DFT results

Cu2MgSiTeSe3 in Cm
functional: r²SCAN
E_f: -0.6 eV/atom

manganese titanium telluride MnTiTe2 in P4/mmm
functional: r²SCAN+rVV10
E_f: -0.5 eV/atom

lithium lanthanum arsenide Li3LaAs2 in P63mc
functional: r²SCANh
E_f: -1.2 eV/atom

lanthanum iron sulfide La2FeS4 in Fd-3m
functional: r²SCAN+rVV10
E_f: -1.7 eV/atom

zinc chromium sulfide Zn2CrS4 in Pnnm
functional: r²SCAN+rVV10
E_f: -0.8 eV/atom

ScGa3O6 in P2/m
functional: r²SCAN
E_f: -2.5 eV/atom

tantalum niobium selenide TaNb2Se5 in Cm
functional: r²SCAN+rVV10
E_f: -1.0 eV/atom

AgCO2F2 in P21/c
functional: r²SCAN
E_f: -1.3 eV/atom

lithium nitride Li5N in P42/mnm
functional: r²SCAN
E_f: -0.2 eV/atom

niobium tungsten sulfide NbWS5 in Pmn21
functional: r²SCAN+rVV10
E_f: -0.9 eV/atom

NiPdO3 in C2/m
functional: r²SCAN+U
E_f: -0.8 eV/atom

magnesium platinum telluride Mg2PtTe in R-3m
functional: r²SCAN
E_f: -0.5 eV/atom

copper gold selenide CuAu5Se3 in Pnma
functional: r²SCAN+rVV10
E_f: 0.0 eV/atom

Nb-In-Sn compound Nb4In5Sn3 in Amm2
functional: r²SCAN
E_f: -0.1 eV/atom

silver zirconium oxide AgZrO3 in P21
functional: r²SCAN
E_f: -2.3 eV/atom

iron aluminum germanide Fe2Al5Ge3 in Amm2
functional: r²SCAN
E_f: -0.1 eV/atom

CoSbO3 in Pc
functional: r²SCAN+U+rVV10
E_f: -1.4 eV/atom

AgTiO2 in P63/mmc
functional: r²SCAN+U
E_f: -2.2 eV/atom

Bi5O7I in Ibca
functional: r²SCAN+D4
E_f: -1.3 eV/atom

lanthanum manganese aluminum silicide La2MnAlSi2 in P-3m1
functional: r²SCAN
E_f: -0.6 eV/atom

nickel tin telluride NiSn2Te3 in P3
functional: r²SCAN+rVV10
E_f: -0.2 eV/atom

hafnium cobalt silicide Hf2Co3Si in P63/mmc
functional: r²SCAN
E_f: -0.5 eV/atom

PbScO(BO3) in Pnma
functional: r²SCAN+U+rVV10
E_f: -2.8 eV/atom

Zn3Te2Se in Cc
functional: r²SCAN+rVV10
E_f: -0.6 eV/atom

CoSi2Bi in P-1
functional: r²SCAN+rVV10
E_f: -0.3 eV/atom

ZnCo3Fe7GeO16 in P1
functional: r²SCAN+U
E_f: -1.6 eV/atom

vanadium molybdenum oxide V4Mo3O19 in P21/m
functional: r²SCAN+rVV10
E_f: -2.3 eV/atom

titanium ruthenium boride TiRu3B2 in P63/mcm
functional: r²SCAN
E_f: -0.3 eV/atom

Be-Sn-Bi compound BeSnBi2 in P4/nmm
functional: r²SCAN+rVV10
E_f: 0.3 eV/atom

magnesium gallium carbide MgGa2C2 in P-3m1
functional: r²SCAN
E_f: 0.1 eV/atom

tantalum molybdenum nitride TaMoN in P4/nmm
functional: r²SCAN
E_f: -0.9 eV/atom

In2SbTe5 in P1
functional: r²SCAN+rVV10
E_f: -0.3 eV/atom